r²SCAN gives Ag₄ZnP₁₂ (space group P2₁, no. 4) a net magnetic moment μ of 0.00 Bohr magnetons per atom. Boltzmann equation in PET-MAD, on a structure that the potential relaxed and DFT didn't predicts that Sr₄GaAl₅WO₁₆ (space group I4̄, no. 82) (temperature: 300) has an average fractional linewidth Γ/ω at room temperature from the phonon BTE with an ML potential of 16.45 %.